Calculated properties

Formula  Space group  Case  Functional  Remark  Result
intermetallic AuBi(010) slab  #70  9.1 Å slab  HISS  -  work function 4.46 eV
MoReS3Te  #31  nanosheet, thickness 1 layer  rVV10  -  theoretical band gap 0.00 eV
Ti2AlC MAX phase  #194  Ge(C) center, 1-in-8 replacement  r²SCAN  -  energy of substitution 4.25 eV
intermetallic MgScRhIn3  #51  Hf(Sc) center, 1-in-4 replacement  r²SCAN+SOC  -  N(E) within ~0.4 eV of EF 0.312 states/eV per atom
Al11InSb12 (aluminum indium antimonide)  #8  -  r²SCAN  -  N(E) within ~0.4 eV of EF 0.283 states/eV per atom
D022 VAl3  I4/mmm  Be substituting for Al (site 2 of 2), 1 in 27  GGA-PBEsol  -  energy of substitution 0.52 eV
intermetallic Pt2AgSn4  #166  Sb(Sn) center (4-fold site), 1-in-16 replacement  r²SCAN+SOC  doubtful: it includes the strain energy of another functional's geometry  energy of substitution 0.33 eV
rhombohedral Fe3B7O13Cl  -  Vac(B)[0] center (site 3 of 3), supercell size: 48 atoms, reference: pure elements  r²SCAN  doubtful  formation energy E_f 5.54 eV
ordered Sb2S0.5Te2.5  -  S(Sb)[0] center (site 3 of 4) in a sheet, 20-atom host supercell  BLYP  doubtful  work function 4.66 eV
SiBi4Se7  P-3m1  -  r²SCAN  -  theoretical width of the largest electronic gap close to EF 0.586 eV; theoretical energy of the lowest unoccupied state relative to the highest occupied state 0.586 eV
FrLuSe2  R-3m  (11-20) surface, 10.3 Å film  r²SCAN  -  surface energy per unit area 0.48 J m⁻²
TaMo3Se8 (tantalum molybdenum selenide)  #25  -  DFT-LDA  doubtful: it includes the strain energy of another functional's geometry  E_form -0.74 eV per atom
CsCu4S3 (cesium copper sulfide)  #123  -  LDA+SOC  -  N(E) within ~0.4 eV of EF 0.514 states/eV per atom
YNiO3 (yttrium nickel oxide)  #62  (100) face, 8.2 Å slab  r²SCAN  -  average nearest-neighbor distance 1.948 Å; slab thickness d between the centres of the outermost atoms 7.307 Å; minimum interatomic distance 1.830 Å
Hf3TiS4Se4  #8  -  r²SCAN+D3(BJ)  -  E_form -1.64 eV per atom
Ru6GeSi5  Pmmm  Mn substituting for Ru (14-fold site), 1 in 12  PET-OMat-S (machine-learned potential)  -  energy of substitution 0.46 eV